First-principles data

[GW (G₀W₀@r2SCAN)] Ga₄C₃ (space group R-3m), +1.6% (0001) biaxial strain, out-of-plane dimension fixed: computed energy band gap = 1.01 eV